Within PBE0-D3(BJ)//ωB97X-D3(BJ), dissociative electron capture by gaseous ScHCl₂ to give ScCl₂ + H⁻ (remark: not checked against measurements) is found to have a thermochemical threshold at 0 K of 2.36 eV. Within HSE06-D3//r2SCAN+rVV10, adsorbed Co(CO)₃(NO) on a fluorinated monoclinic HfO₂ (1̄11) surface carrying 18.3 F atoms per nm² (0.76 intact molecules per nm²) (remark: not checked against measurements; the surface is metastable, as it has a lower form) is found to have an E_ads (negative for stable adsorption) of -0.61 eV. Er incorporated on the Si sublattice (ErSi) in alpha-quartz SiO₂ [P3₂21] (at the chemical-potential limit giving the lowest formation energy, Δμ(Er) = -8.44 eV, Δμ(Si) = -6.86 eV (elemental references)) was studied in r2SCAN with HSE06 band edges (remark: not converged with the cell's size; the guest's 4f shell is frozen; not checked against measurements), where its ΔEf(q = +2) with the Fermi energy at the VBM equals 2.63 eV, its ΔEf(q = -1) with the Fermi energy at the VBM equals 6.51 eV and its formation energy ΔEf with the Fermi level at the center of the bandgap equals 2.61 eV. Within scalar-relativistic ωB97M-V, an isolated pair of neutral He and F atoms (lowest electronic state found, relative to the separate atoms) (remark: not checked against measurements) is found to have an energy relative to the separated atoms at R = 0.05 Å of 3830.6 eV, an energy relative to the separated atoms at R = 0.07 Å of 2469.7 eV, an energy relative to the separated atoms at R = 0.1 Å of 1502.4 eV, an energy relative to the separated atoms at R = 0.125 Å of 1074.3 eV, an energy relative to the separated atoms at R = 0.15 Å of 799.4 eV and an energy relative to the separated atoms at R = 0.2 Å of 473.8 eV. Within optB88-vdW//rev-vdW-DF2, the reaction SiHN(CH3)2* → SiN(CH3)2* + H* on Si-terminated hexagonal MoSi2(10-11) (remark: the same calculation in rev-vdW-DF2 missed its lab check) is found to have an activation energy (Ea) relative to the adsorbed reactant state of 0.91 eV. the reaction C2* → 2 C* on Co/Si-terminated CoSi(100) precovered with 15.4 Si per nm² (slab cell with a surface area of 1.17 nm²) was studied in rev-vdW-DF2 (remark: not checked against measurements; the surface itself rearranges), where its ΔrE for separately adsorbed species equals -0.78 eV. The reaction HCl(g) → HCl(surface, split or whole) on β-Si3N4(0001) with 6.0 NH2 and 6.0 NH per nm², after adsorbing 0.7 HCl per nm² (1.50 nm² cell) was studied in rev-vdW-DF2//r2SCAN+rVV10 (remark: not checked against measurements), where its average reaction energy from zero to this coverage equals -0.96 eV. An O atom (neighbours Ga at 1.87 Å (which has 4 O), In at 2.04 Å (4 O), In at 2.20 Å (4 O); 2.53 Å from the defect) at an O vacancy (charge 0; the missing O was bonded to 3 In; nearest metals In at 1.8 Å, In at 2.0 Å, In at 2.0 Å, Ga at 3.2 Å and In at 3.6 Å) in non-crystalline In-Ga oxide of metal composition In:Ga = 1:1 was studied in r2SCAN with half a core hole (remark: such values missed their lab check; a learned potential made the glass), where its E_onset(with defect) − E_onset(without defect) for the same atom's O K-edge absorption equals -0.41 eV and its E_centroid(with defect) − E_centroid(without defect) for the same atom's O K-edge absorption equals -0.15 eV.